Computed values

With a collision-limit estimate on ωB97M(2)//PBE0-D3(BJ) with Lindemann falloff, we obtain for the gas-phase reaction cyclo[C(CCH2)CHCHCHCH] → cyclo[C(CCH)CHCHCHCH] + H (remark: not checked against measurements) a log10 of the upper-bound first-order rate constant (s⁻¹) at 300 °C under 100 Pa of N2 of -14.1.
With a collision-limit estimate on CCSD(T)//PBE0-D3(BJ) with Lindemann falloff, we obtain for the gas-phase reaction CH3C(O)CHCCH2 → CH3CO + CH2CCH (remark: not checked against measurements) a log10 of the upper-bound first-order rate constant (s⁻¹) at 300 °C under 100 Pa of N2 of -9.1.
Calculations on the gas-phase reaction Sc(acac)3 → Sc(acac)2 + acac (acac: acetylacetonate) with a collision-limit estimate on ωB97M-V//PBE0-D3(BJ) with Lindemann falloff (remark: not checked against measurements) yield a log10 of the upper-bound first-order rate constant (s⁻¹) at 300 °C under 100 Pa of N2 of -24.4.
Calculations on the gas-phase reaction Al(EtCp)(CH3)2 → AlH(CH3)2 + cyclo[C(CHCH3)CHCHCHCH] with transition-state theory on PBE0-D3(BJ) with Lindemann falloff (remark: the same calculation in ωB97M-V missed its lab check on main-group rates; the saddle lies below the separated products; a bond opens before this saddle, over an unknown barrier) yield a log10 of the upper-bound first-order rate constant (s⁻¹) at 300 °C under 100 Pa of N2 of -2.1.
Calculations on the gas-phase reaction TiF4 → TiF3 + F with a collision-limit estimate on ωB97M(2)//PBE0-D3(BJ) with Lindemann falloff (remark: not checked against measurements) yield a log10 of the upper-bound first-order rate constant (s⁻¹) at 300 °C under 100 Pa of N2 of -33.2.
Calculations on the gas-phase reaction Al(C2H5)2(EtCp) → Al(C2H5)2 + EtCp with a collision-limit estimate on CCSD(T)//PBE0-D3(BJ) with Lindemann falloff (remark: not checked against measurements) yield a log10 of the upper-bound first-order rate constant (s⁻¹) at 300 °C under 100 Pa of N2 of -9.5.
With a collision-limit estimate on PBE0-D3(BJ) with Lindemann falloff, we obtain for the gas-phase reaction CoH(PF3)4 → Co(PF3)4 + H (remark: not checked against measurements) a log10 of the upper-bound first-order rate constant (s⁻¹) at 300 °C under 100 Pa of N2 of -7.4.
With a collision-limit estimate on CCSD(T)//PBE0-D3(BJ) with Lindemann falloff, we obtain for the gas-phase reaction WOCl2 → WOCl + Cl (remark: not checked against measurements; a ground state's spin is unsure) a log10 of the upper-bound first-order rate constant (s⁻¹) at 300 °C under 100 Pa of N2 of -26.4.
Calculations on the gas-phase reaction Ru(C2H5)Cp(CO)2 → RuCp(CO)2 + C2H5 with a collision-limit estimate on r²SCAN-D4//PBE0-D3(BJ) with Lindemann falloff (remark: not checked against measurements) yield a log10 of the upper-bound first-order rate constant (s⁻¹) at 300 °C under 100 Pa of N2 of 1.7.
With a collision-limit estimate on r²SCAN-D4//PBE0-D3(BJ) with Lindemann falloff, we obtain for the gas-phase reaction CH2CHCHO → CH2CHCO + H (remark: not checked against measurements) a log10 of the upper-bound first-order rate constant (s⁻¹) at 300 °C under 100 Pa of N2 of -14.1.
Calculations on the gas-phase reaction Si(CH3)3(N(C(CH3)(NCH(CH3)2))(CH(CH3)2)) → Si(CH3)3(N(C(CH3)(NCHCH3))(CH(CH3)2)) + CH3 with a collision-limit estimate on ωB97M-V//PBE0-D3(BJ) with Lindemann falloff (remark: not checked against measurements) yield a log10 of the upper-bound first-order rate constant (s⁻¹) at 300 °C under 100 Pa of N2 of -8.5.
With a collision-limit estimate on ωB97M(2)//PBE0-D3(BJ) with Lindemann falloff, we obtain for the gas-phase reaction AlCl2F → AlCl2 + F (remark: not checked against measurements) a log10 of the upper-bound first-order rate constant (s⁻¹) at 300 °C under 100 Pa of N2 of -43.3.
Calculations on the gas-phase reaction Nb(CH3O)5 → NbO(CH3O)4 + CH3 with a collision-limit estimate on CCSD(T)//PBE0-D3(BJ) with Lindemann falloff (remark: not checked against measurements) yield a log10 of the upper-bound first-order rate constant (s⁻¹) at 300 °C under 100 Pa of N2 of -11.8.
With a collision-limit estimate on r²SCAN-D4//PBE0-D3(BJ) with Lindemann falloff, we obtain for the gas-phase reaction Al(CH2CHCH2)(C2H5)2 → Al(C2H5)2 + CH2CHCH2 (remark: not checked against measurements) a log10 of the upper-bound first-order rate constant (s⁻¹) at 300 °C under 100 Pa of N2 of -5.1.
Calculations on the gas-phase reaction CH3N(CH3)CH2CH2NCH2 → CH3N(CH3)CH2CH2 + CH2N with a collision-limit estimate on ωB97M(2)//PBE0-D3(BJ) with Lindemann falloff (remark: not checked against measurements) yield a log10 of the upper-bound first-order rate constant (s⁻¹) at 300 °C under 100 Pa of N2 of -8.2.
Calculations on the gas-phase reaction AlCpCl2 → AlCl2 + Cp with a collision-limit estimate on ωB97M(2)//PBE0-D3(BJ) with Lindemann falloff (remark: not checked against measurements) yield a log10 of the upper-bound first-order rate constant (s⁻¹) at 300 °C under 100 Pa of N2 of -11.9.